Calculated properties

Pb₂SnS₂Te (#164), +2.4% uniaxial strain along [0001], other dimensions held / DFT-PBEsol (remark: doubtful: the gap is so narrow that the bands may be crossed or inverted) / computed smallest direct gap 0.197 eV